DFT results

At the HSE06 hybrid DFT level, C on the Si site next to vanadium incorporated on the Si sublattice in 4H-carborundum (most favourable atomic arrangement for each defect charge) (remark: not checked against measurements) shows a change in formation energy at a hydrostatic volume change of -1.5% (charge 0) of -149 meV, a change in formation energy at a hydrostatic volume change of +1.5% (charge 0) of 143 meV, a change in formation energy at -2% biaxial strain in the (001) plane (charge 0) of -322 meV, a change in formation energy at +2% biaxial strain in the (001) plane (charge 0) of 243 meV, a change in formation energy at -1% strain under uniaxial stress along [100] in the most favourable orientation (charge 0) of -79 meV and a change in formation energy at +1% strain under uniaxial stress along [100] in the most favourable orientation (charge 0) of 20 meV. According to HSE06 hybrid DFT, a Mg_Hf-W_Hf pair in ordered Hf0.5Zr0.5O2 (Pc, No. 7) (ordered alloy, ground-state structure in each charge state) (remark: the supercell may bias an open shell's anisotropy; not checked against measurements) has a change in formation energy at a hydrostatic volume change of -1.5% (charge -2, Fermi level at the valence band top) of -12 meV, a change in formation energy at a hydrostatic volume change of +1.5% (charge -2, Fermi level at the valence band top) of 11 meV, a change in formation energy at -2% biaxial strain in the (001) plane (charge -2, Fermi level at the valence band top) of -115 meV, a change in formation energy at +2% biaxial strain in the (001) plane (charge -2, Fermi level at the valence band top) of 29 meV, a change in formation energy at -1% strain under uniaxial stress along [100] (charge -2, Fermi level at the valence band top) of -61 meV and a change in formation energy at +1% strain under uniaxial stress along [100] (charge -2, Fermi level at the valence band top) of 47 meV. At the HSE06 hybrid DFT level, a Nb_Hf-F_i pair in monoclinic hafnium(IV) oxide (P21/c, No. 14) (most favourable atomic arrangement for each defect charge) (remark: not checked against measurements) shows a change in formation energy at a hydrostatic volume change of -1.5% (charge 0) of -10 meV, a change in formation energy at a hydrostatic volume change of +1.5% (charge 0) of 16 meV, a change in formation energy at -2% biaxial strain in the (001) plane (charge 0) of -180 meV, a change in formation energy at +2% biaxial strain in the (001) plane (charge 0) of 96 meV, a change in formation energy at -1% strain under uniaxial stress along [100] (charge 0) of -47 meV and a change in formation energy at +1% strain under uniaxial stress along [100] (charge 0) of 33 meV. At the HSE06 hybrid DFT level, a Ge_Si-S_O pair in alpha-quartz silicon(IV) oxide (most favourable atomic arrangement for each defect charge) (remark: the supercell may bias an open shell's anisotropy; not checked against measurements) shows a change in formation energy at a hydrostatic volume change of -1.5% (charge +1, Fermi level at the valence band top) of 40 meV, a change in formation energy at a hydrostatic volume change of +1.5% (charge +1, Fermi level at the valence band top) of -31 meV, a change in formation energy at -2% biaxial strain in the (001) plane (charge +1, Fermi level at the valence band top) of 104 meV, a change in formation energy at +2% biaxial strain in the (001) plane (charge +1, Fermi level at the valence band top) of -56 meV, a change in formation energy at -1% strain under uniaxial stress along [100] in the most favourable orientation (charge +1, Fermi level at the valence band top) of 7 meV and a change in formation energy at +1% strain under uniaxial stress along [100] in the most favourable orientation (charge +1, Fermi level at the valence band top) of -39 meV. At the HSE06 hybrid DFT level, Hf on Al's site next to interstitial H in θ-Al2O3 (C2/m) (in its lowest form at each charge) (remark: the supercell may bias an open shell's anisotropy; not checked against measurements) shows a change in formation energy at a hydrostatic volume change of -1.5% (charge -1, Fermi level at the valence band top) of 301 meV, a change in formation energy at a hydrostatic volume change of +1.5% (charge -1, Fermi level at the valence band top) of -291 meV, a change in formation energy at -2% biaxial strain in the (001) plane (charge -1, Fermi level at the valence band top) of 566 meV, a change in formation energy at +2% biaxial strain in the (001) plane (charge -1, Fermi level at the valence band top) of -513 meV, a change in formation energy at -1% strain under uniaxial stress along [100] (charge -1, Fermi level at the valence band top) of 58 meV and a change in formation energy at +1% strain under uniaxial stress along [100] (charge -1, Fermi level at the valence band top) of -52 meV. According to HSE06 hybrid DFT, a Ca_Al-S_N pair in wurtzite aluminium nitride (most favourable atomic arrangement for each defect charge) (remark: not checked against measurements) has a change in formation energy at a hydrostatic volume change of -1.5% (charge 0) of 480 meV, a change in formation energy at a hydrostatic volume change of +1.5% (charge 0) of -469 meV, a change in formation energy at -2% biaxial strain in the (001) plane (charge 0) of 1160 meV, a change in formation energy at +2% biaxial strain in the (001) plane (charge 0) of -1128 meV, a change in formation energy at -1% strain under uniaxial stress along [100] in the most favourable orientation (charge 0) of 200 meV and a change in formation energy at +1% strain under uniaxial stress along [100] in the most favourable orientation (charge 0) of -207 meV. At the HSE06 hybrid DFT level, an Y_Zr-Y_Zr pair in monoclinic zirconium(IV) oxide (P21/c, No. 14) (most favourable atomic arrangement for each defect charge) (remark: the pair may not be bound; not checked against measurements) shows a change in formation energy at a hydrostatic volume change of -1.5% (charge -2, Fermi level at the valence band top) of 267 meV, a change in formation energy at a hydrostatic volume change of +1.5% (charge -2, Fermi level at the valence band top) of -249 meV, a change in formation energy at -2% biaxial strain in the (001) plane (charge -2, Fermi level at the valence band top) of 654 meV, a change in formation energy at +2% biaxial strain in the (001) plane (charge -2, Fermi level at the valence band top) of -536 meV, a change in formation energy at -1% strain under uniaxial stress along [100] (charge -2, Fermi level at the valence band top) of 142 meV and a change in formation energy at +1% strain under uniaxial stress along [100] (charge -2, Fermi level at the valence band top) of -146 meV. According to HSE06 hybrid DFT, Nb_In in zinc-blende indium monophosphide (most favourable atomic arrangement for each defect charge) has a change in formation energy at a hydrostatic volume change of -1.5% (charge 0) of -23 meV, a change in formation energy at a hydrostatic volume change of +1.5% (charge 0) of 23 meV, a change in formation energy at -2% biaxial strain in the (001) plane in the most favourable orientation (charge 0) of -36 meV, a change in formation energy at +2% biaxial strain in the (001) plane in the most favourable orientation (charge 0) of 24 meV, a change in formation energy at -1% strain under uniaxial stress along [110] in the most favourable orientation (charge 0) of -8 meV and a change in formation energy at +1% strain under uniaxial stress along [110] in the most favourable orientation (charge 0) of 6 meV. At the HSE06 hybrid DFT level, a N_O-Li_i pair in zincite (zinc monoxide) (most favourable atomic arrangement for each defect charge) (remark: not checked against measurements) shows a change in formation energy at a hydrostatic volume change of -1.5% (charge 0) of 79 meV, a change in formation energy at a hydrostatic volume change of +1.5% (charge 0) of -78 meV, a change in formation energy at -2% biaxial strain in the (001) plane (charge 0) of 102 meV, a change in formation energy at +2% biaxial strain in the (001) plane (charge 0) of -94 meV, a change in formation energy at -1% strain under uniaxial stress along [100] in the most favourable orientation (charge 0) of 10 meV and a change in formation energy at +1% strain under uniaxial stress along [100] in the most favourable orientation (charge 0) of -15 meV. According to HSE06 hybrid DFT, a N_Ge-Sb_Ge pair in α-germanium (most favourable atomic arrangement for each defect charge) has a change in formation energy at a hydrostatic volume change of -1.5% (charge 0) of -83 meV, a change in formation energy at a hydrostatic volume change of +1.5% (charge 0) of 76 meV, a change in formation energy at -2% biaxial strain in the (001) plane in the most favourable orientation (charge 0) of -179 meV, a change in formation energy at +2% biaxial strain in the (001) plane in the most favourable orientation (charge 0) of 104 meV, a change in formation energy at -1% strain under uniaxial stress along [110] in the most favourable orientation (charge 0) of -104 meV and a change in formation energy at +1% strain under uniaxial stress along [110] in the most favourable orientation (charge 0) of -38 meV. According to HSE06 hybrid DFT, an As_N-Mn_Ga pair in wurtzite gallium mononitride (P63mc, No. 186) (most favourable atomic arrangement for each defect charge) (remark: not checked against measurements) has a change in formation energy at a hydrostatic volume change of -1.5% (charge -1, Fermi level at the valence band top) of 385 meV, a change in formation energy at a hydrostatic volume change of +1.5% (charge -1, Fermi level at the valence band top) of -377 meV, a change in formation energy at -2% biaxial strain in the (001) plane (charge -1, Fermi level at the valence band top) of 771 meV, a change in formation energy at +2% biaxial strain in the (001) plane (charge -1, Fermi level at the valence band top) of -920 meV, a change in formation energy at -1% strain under uniaxial stress along [100] in the most favourable orientation (charge -1, Fermi level at the valence band top) of 92 meV and a change in formation energy at +1% strain under uniaxial stress along [100] in the most favourable orientation (charge -1, Fermi level at the valence band top) of -172 meV.